First-principles data

| Compound | System | Theory | Electron affinity [eV] |
|---|---|---|---|
| Cs3Rb2I5 | (100) film, about 8 Å thick ({211} on the underlying cubic axes), with K for the outermost Cs | PBEsol | 2.2 |